Calculated properties

Crystal  Case  Functional  Remark  Result
CH$_3$C(N)NC(CH$_2$)O(a) → CH$_3$C(N)NC(CH)O(a) + H(a) on the Cu(111) facet  -  harmonic transition-state theory on optB88-vdW//rev-vdW-DF2  the same calculation in rev-vdW-DF2 missed its lab check on barriers  log10 of the forward rate constant in s⁻¹ (200 °C) -0.7; log10 of the forward rate constant in s⁻¹ (300 °C) 1.8; log10 of the forward rate constant in s⁻¹ (400 °C) 3.5; log10 of the backward rate constant in s⁻¹ (300 °C, per site at unit coverages) 8.3
the reaction CH3C(C)C(CC)CHCHCC* → CH3C(C)C(C)CHCHCC* + C* on Ru(0001)  -  harmonic transition-state theory on rev-vdW-DF2  this method missed its lab check on barriers  log10 of the forward rate constant in s⁻¹ (200 °C) 2.1; log10 of the forward rate constant in s⁻¹ (300 °C) 4.1; log10 of the forward rate constant in s⁻¹ (400 °C) 5.5; log10 of the backward rate constant in s⁻¹ (300 °C, per site at unit coverages) -0.6
the reaction Mo((CH3)3CNH)((CH3)3CN)(NH)* → Mo((CH3)3CN)2(NH)* + H* on Mo/N-terminated β-Mo2N(001)  -  harmonic transition-state theory on RPBE//rev-vdW-DF2  -  log10 of the forward rate constant in s⁻¹ (200 °C) 2.9; log10 of the forward rate constant in s⁻¹ (300 °C) 4.7; log10 of the forward rate constant in s⁻¹ (400 °C) 6.0; log10 of the backward rate constant in s⁻¹ (300 °C, per site at unit coverages) 2.7
reaction CN* → C* + N* on N/Ti-terminated TiN(100)  -  harmonic transition-state theory on optB88-vdW//rev-vdW-DF2  the same calculation in rev-vdW-DF2 missed its lab check on barriers; a much lower path may exist  log10 of the forward rate constant in s⁻¹ (200 °C) -25.3; log10 of the forward rate constant in s⁻¹ (300 °C) -18.7; log10 of the forward rate constant in s⁻¹ (400 °C) -14.2; log10 of the backward rate constant in s⁻¹ (300 °C, per site at unit coverages) 6.8
reaction AlCpI* → Al(Cp)* + I* on Al-terminated Al3Ta(110)  -  harmonic transition-state theory on RPBE//rev-vdW-DF2  -  log10 of the forward rate constant in s⁻¹ (200 °C) 10.9; log10 of the forward rate constant in s⁻¹ (300 °C) 11.2; log10 of the forward rate constant in s⁻¹ (400 °C) 11.5; log10 of the backward rate constant in s⁻¹ (300 °C, per site at unit coverages) 12.2
the reaction Ir(cod)* + O* → Ir* + cyclo[CH(O)CH2CH2CHCHCH2CH2CH]* on Ir(211)  cod: 1,5-cyclooctadiene  harmonic transition-state theory on r2SCAN+rVV10//rev-vdW-DF2  the same calculation in rev-vdW-DF2 missed its lab check on barriers; a much lower path may exist; only an estimate, as no saddle converged; further bonds break past the saddle  log10 of the forward rate constant in s⁻¹ (200 °C, per site at unit coverages) -27.1; log10 of the forward rate constant in s⁻¹ (300 °C, per site at unit coverages) -20.1; log10 of the forward rate constant in s⁻¹ (400 °C, per site at unit coverages) -15.2; log10 of the backward rate constant in s⁻¹ (300 °C, per site at unit coverages) -8.9
CH$_3$N(CH$_2$)CH$_3$* → N(CH$_3$)$_2$* + CH$_2$* on Al-terminated θ-CuAl$_2$(001)  -  harmonic transition-state theory on rev-vdW-DF2  this method missed its lab check on barriers  log10 of the forward rate constant in s⁻¹ (200 °C) 3.7; log10 of the forward rate constant in s⁻¹ (300 °C) 5.5; log10 of the forward rate constant in s⁻¹ (400 °C) 6.8; log10 of the backward rate constant in s⁻¹ (300 °C, per site at unit coverages) -3.8
CH$_3$C(C)NC(a) → CH$_3$CC(a) + CN(a), CoAl(110), Al/Co termination  -  harmonic transition-state theory on r2SCAN+rVV10//rev-vdW-DF2  the same calculation in rev-vdW-DF2 missed its lab check on barriers; the energy of spin polarization is rev-vdW-DF2's; the program warned about an electronic state; the slab's lower magnetic state isn't used  log10 of the forward rate constant in s⁻¹ (200 °C) 6.5; log10 of the forward rate constant in s⁻¹ (300 °C) 7.6; log10 of the forward rate constant in s⁻¹ (400 °C) 8.4
reaction Ti(Cp)* + H* → Ti* + CpH* on Si-terminated C49-TiSi2(021) (axes a < c < b)  -  harmonic transition-state theory on rev-vdW-DF2  this method missed its lab check on barriers; only an estimate, as no saddle converged  log10 of the forward rate constant in s⁻¹ (200 °C, per site at unit coverages) -16.2; log10 of the forward rate constant in s⁻¹ (300 °C, per site at unit coverages) -11.0; log10 of the forward rate constant in s⁻¹ (400 °C, per site at unit coverages) -7.3; log10 of the backward rate constant in s⁻¹ (300 °C, per site at unit coverages) 7.8
surface reaction Al(CH$_3$CH(CH$_2$)CH$_3$)3Cl(ads) → Al(CH$_3$CH(CH$_2$)CH$_3$)3(ads) + Cl(ads) on Al$_3$Sc(111) with mixed Al/Sc termination  -  harmonic transition-state theory on RPBE//rev-vdW-DF2  only an estimate, as no saddle converged  log10 of the forward rate constant in s⁻¹ (200 °C) 9.8; log10 of the forward rate constant in s⁻¹ (300 °C) 10.3; log10 of the forward rate constant in s⁻¹ (400 °C) 10.7; log10 of the backward rate constant in s⁻¹ (300 °C, per site at unit coverages) 8.4
NO* → N* + O* on Rh(111)  -  harmonic transition-state theory on optB88-vdW//rev-vdW-DF2  the same calculation in rev-vdW-DF2 missed its lab check on barriers  log10 of the forward rate constant in s⁻¹ (200 °C) -2.6; log10 of the forward rate constant in s⁻¹ (300 °C) 0.1; log10 of the forward rate constant in s⁻¹ (400 °C) 2.0; log10 of the backward rate constant in s⁻¹ (300 °C, per site at unit coverages) -8.1
elementary step Al(CH$_3$)$_3$F* → Al(CH$_3$)$_3$* + F* at the Al/Rh-terminated (110) surface of RhAl  -  harmonic transition-state theory on r2SCAN+rVV10//rev-vdW-DF2  the same calculation in rev-vdW-DF2 missed its lab check on barriers; only an estimate, as no saddle converged  log10 of the forward rate constant in s⁻¹ (200 °C) 11.0; log10 of the forward rate constant in s⁻¹ (300 °C) 11.1; log10 of the forward rate constant in s⁻¹ (400 °C) 11.1; log10 of the backward rate constant in s⁻¹ (300 °C, per site at unit coverages) 12.4